Q: What does r2SCAN+rVV10 give for KLi2I3 (P-4m2, No. 115)?
A: The calculated smallest direct gap is 4.57 eV and the calculated band gap including spin-orbit coupling is 4.26 eV.

Task: estimate the HSE result for Ti3O4 (Fmm2, No. 42).
Answer: calculated electronic band gap 0.7 eV

Q: What does r²SCAN give for RhAuAl2 (Cm, No. 8)?
A: The ⟨ε_2^inter⟩ (800–2500 nm) is 24.

Q: What does r²SCAN give for Ba4Hg3Tl (I4/mmm, No. 139)?
A: The imaginary part of the interband dielectric function at 3 eV is 3.0 and the imaginary part of the interband dielectric function at 5 eV is 3.5.

Task: estimate the r²SCAN result for RaBe2H6 (C2/c, No. 15).
Answer: electron DOS mass m_de 0.64 m_e, CB effective density of states at 300 K 1.3e+19 per cm³, energy distance from the lowest conduction band to the next 1.22 eV, hole mass 1.6 m_e, hole DOS effective mass 2.9 m_e and N_v at 300 K 1.3e+20 per cm³

Task: estimate the r²SCAN result for Ti3Ag (Pm-3n).
Answer: magnetic moment 0.0 μB/atom

Q: What does r²SCAN give for Ba2Au3Ga4Bi (P-4m2)?
A: The width of the energy range where the principal components of Re ε differ in sign is 0.00 eV and the ⟨ε_2^inter⟩ (800–2500 nm) is 46.

Q: What does r2SCAN+rVV10 give for AgAuSb4 (P21/c, No. 14)?
A: The orbital-resolved DOS at E_F for Ag 4d (eV⁻¹ per Ag atom) is 0.12, the orbital-resolved DOS at E_F for Au 5d (eV⁻¹ per Au atom) is 0.13, the orbital-resolved DOS at E_F for Sb 5s (eV⁻¹ per Sb atom) is 0.056 and the orbital-resolved DOS at E_F for Sb 5p (eV⁻¹ per Sb atom) is 0.47.

Task: estimate the r2SCAN+rVV10 result for Cs2HfI4Br2 (C2/m, No. 12).
Answer: EFG tensor eigenvalue V_zz for Cs -1.26 ×10²¹ V/m², asymmetry parameter of the electric field gradient at Cs 0.56, abs(C_Q) for Cs 0.104 MHz, frequency of the uppermost Cs NQR line 0.022 MHz, EFG tensor eigenvalue V_zz for Hf -13.2 ×10²¹ V/m² and asymmetry parameter of the electric field gradient at Hf 0.09

Q: What does r²SCAN give for Sr2Ir3Sn5 (Ibam, No. 72)?
A: The density of states at the Fermi level is 0.43 per eV per atom.

Q: What does r²SCAN give for Pd8SiTe2 (C2/m, No. 12)?
A: The Te 5p orbital occupancy per atom is 4.0 and the DOS-weighted average of E − E_F over occupied Te 5p states is -5.13 eV.

Q: What does HSE give for Cu2FeBr4 (I-42m, No. 121)?
A: The calculated smallest direct gap is 2.70 eV.

Task: estimate the HSE result for KFeCl2F (P4/mmm, No. 123).
Answer: maximum absolute site-projected moment within Fe spheres 3.39 Bohr magnetons

Task: estimate the r2SCAN+U result for K2SrFeO4 (I-4).
Answer: average volume per atom 17 A^3/atom

Task: estimate the r²SCAN result for Fe2Co3Ir4 (C2/m, No. 12).
Answer: orbital-resolved DOS at E_F for Fe 3d (eV⁻¹ per Fe atom) 0.43, orbital-resolved DOS at E_F for Co 3d (eV⁻¹ per Co atom) 0.84 and orbital-resolved DOS at E_F for Ir 5d (eV⁻¹ per Ir atom) 0.87

Task: estimate the r²SCAN result for ZnZr4N2S (P-6m2).
Answer: real part of the dielectric function at 633 nm -4.9 and imaginary part of the dielectric function at 633 nm 17

Task: estimate the r²SCAN result for Ba3CuSn3 (C2/m).
Answer: DOS(E_F) (with SOC) 0.47 per eV per atom

Q: What does r2SCAN+U give for WO2F (Pc, No. 7)?
A: The effective electron mass along c* is 0.21 m_e, the electron effective mass m_e* along the b direction is 1.8 m_e and the electron m* (∥ a) is 1.9 m_e.

Task: estimate the r²SCAN result for La2Au4AlSi3 (P-4m2, No. 115).
Answer: mean net atomic charge of La from Bader analysis 1.61 e, mean net atomic charge of Au from Bader analysis -1.46 e, mean net atomic charge of Al from Bader analysis 1.74 e and mean net atomic charge of Si from Bader analysis 0.29 e

Q: What does r²SCAN give for LaAu2InAl (P4/nmm)?
A: The d_NN(Au–Al) is 2.49 Å, the d_NN(Au–In) is 2.84 Å and the d_NN(La–Au) is 3.39 Å.

Task: estimate the r²SCAN result for Mo3Ni2Pt4 (C2/m, No. 12).
Answer: mean net atomic charge of Mo from Bader analysis 0.93 e, mean net atomic charge of Ni from Bader analysis 0.03 e and mean net atomic charge of Pt from Bader analysis -0.72 e

Q: What does r²SCAN give for NaBa2YTe4 (P2/m, No. 10)?
A: The r²SCAN bandgap excluding SOC is 1.18 eV.

Task: estimate the r²SCAN result for K2YIO6 (Fm-3m, No. 225).
Answer: energy above hull (E_hull) 0.0 meV per atom, cohesive energy E_c 4.30 eV/atom, theoretical density 4.65 g/cm^3 and formation energy with SOC -1.878 eV/atom

Q: What does r²SCAN give for NaH3As2O7 (C2/m, No. 12)?
A: The hole effective mass m_h* at 6° to the [10−1] axis is 2.9 m_e, the hole effective mass at 27° from the normal to the ab plane is 11 m_e and the effective mass of holes in the b direction is 18 m_e.

Q: What does r²SCAN give for Ba4Nd2Cu2O9 (P-4n2, No. 118)?
A: The total moment (4f moments not included) is 0.00 μB per formula unit.

Q: What does r2SCAN+rVV10 give for Ga2TeSeS (Cc, No. 9)?
A: The electron effective mass at 4° from c* is 0.14 m_e, the electron effective mass m_e* at 4° from a is 0.23 m_e and the electron effective mass m_e* along the b direction is 0.30 m_e.

Q: What does r²SCAN give for CaCuAsO4 (Imma)?
A: The EFG tensor eigenvalue V_zz for Ca is -3.50 ×10²¹ V/m², the asymmetry parameter of the electric field gradient at Ca is 0.38, the abs(C_Q) for Ca is 3.45 MHz, the frequency of the uppermost Ca NQR line is 0.729 MHz, the EFG tensor eigenvalue V_zz for Cu is 9.17 ×10²¹ V/m² and the asymmetry parameter of the electric field gradient at Cu is 0.94.

Task: estimate the r²SCAN result for Y4Ru3 (I-43m).
Answer: imaginary part of the interband dielectric function at 3 eV 18 and imaginary part of the interband dielectric function at 5 eV 7.6

Task: estimate the r²SCAN result for NaMo3Se3 (P63/m, No. 176).
Answer: d_NN(Mo–Se) 2.63 Å and d_NN(Na–Se) 3.24 Å

Task: estimate the r2SCAN+rVV10 result for AgI2Br (P21/c, No. 14).
Answer: EFG tensor eigenvalue V_zz for Ag -4.18 ×10²¹ V/m², asymmetry parameter of the electric field gradient at Ag 0.53, EFG tensor eigenvalue V_zz for Br 27.9 ×10²¹ V/m², asymmetry parameter of the electric field gradient at Br 0.15, abs(C_Q) for Br 208 MHz and frequency of the uppermost Br NQR line 105 MHz

Task: estimate the r²SCAN result for FeNi2Rh (I4/mmm, No. 139).
Answer: ρλ figure of merit along the worst transport axis 12.5 ×10⁻¹⁶ Ω m² and transport spin polarization 53 %

Task: estimate the r2SCAN+rVV10 shifted to the HSE06 gap result for ThGeI6 (P-31m, No. 162).
Answer: refractive index in the long-wavelength limit 2.33, high-frequency dielectric constant ε_∞ 5.41, optical constant n at 589 nm 2.52, long-wavelength birefringence 0.141, birefringence (λ = 589 nm) 0.194 and Abbe number 8.0